DFT results

ScAl$_{3}$N$_{4}$(010) [Cm] [wurtzite (11-20)] grown on BaO$_{2}$(110) [I4/mmm] by r2SCAN+rVV10 → ideal work of separation 1.19 J/m², minimum atom–atom distance between film and substrate 1.85 Å, interface dipole 2.60 eV